clean amorphous InGaZnO4, N atom (bonded to 2 C and Sn, and to Ga of the surface) of intact adsorbed Sn(NMe2)4, surface coverage 0.86 nm⁻² by HSE06 ΔSCF on r2SCAN+rVV10 geometries (remark: its lab check passed, but had no case like this; one small patch, and a learned potential made the glass) => N 1s XPS binding energy referred to the vacuum level of the surface before adsorption and calibrated to a single measured peak 404.39 eV